Compound  Symmetry  Case  Functional  Remark  Q$_{eff}$ (Pt vacancy, ∥ c, 300 °C), formation plus migration [eV]  Apparent c-axis diffusion activation energy at 300 °C, Al antisite–vacancy complex mechanism, formation plus migration [eV]  Apparent c-axis diffusion activation energy at 300 °C, Pt antisite–vacancy complex mechanism, formation plus migration [eV]  Q$_{eff}$ for c-axis diffusion via divacancies at 300 °C, E$_f$ + E$_m$ [eV]  E$_a$,eff for Pt_i-mediated diffusion along [001] at 300 °C (formation + migration) [eV]
Pt$_2$Al$_3$  P-3m1  0.2 at.% excess Al  RPBE + dilute-defect thermodynamics  the same calculation in r2SCAN missed its lab check on diffusion in compounds; a lower path may exist  3.17  3.25  7.16  4.24  5.20